First-principles data

CsSnGaCl6 (space group P312) by DFT-PBEsol → ΔHf -1.33 eV per atom
tetragonal ordered Mg0.8Zn0.2S (space group I4/m) by DFT-r2SCAN → ΔHf -1.49 eV per atom